DFT results

crystal, symmetry, method, remark, net magnetic moment [μB per atom]
trigonal Li2ZrF6, -, r2SCAN+rVV10, -, 0.00
Ge(NH2)2, No. 36, r2SCAN+rVV10, -, 0.00
Pd2CuZn, No. 225, DFT-PBEsol, -, 0.00
KSr2SbS4, Cm, r2SCAN+rVV10, -, 0.00
Os3O3Br4Cl2, Immm, optB86b-vdW, -, 0.00
half-Heusler TiFeSb, -, DFT-PBE, -, 0.32
Ca3Y(BO3)3, No. 8, DFT-r2SCAN, -, 0.00
SmTaO4, No. 14, DFT-r2SCAN, 4f moments left out, 0.00
CuNbCl6, No. 146, DFT-r2SCAN, -, 0.00
KCu4Se4, No. 164, DFT-r2SCAN, -, 0.00
SnIr2Te4, No. 227, r2SCAN+rVV10, -, 0.00
Li2PdO3, No. 12, DFT-r2SCAN, -, 0.00